DFT (r2SCAN) gives a neutral N vacancy (site 1 of 5) in InGa5N5As in Cm (36-atom cell, from the pure elements) a formation enthalpy of 1.9 eV.

rev-vdW-DF2 gives the neutral Vac(Nb) defect (site 4 of 5) in trigonal C2 N4 Nb5 W1 in P3m1 (48-atom host supercell, chemical potentials taken from the elemental phases) (remark: doubtful: it includes the strain energy of another functional's geometry) a formation enthalpy of 4.2 eV.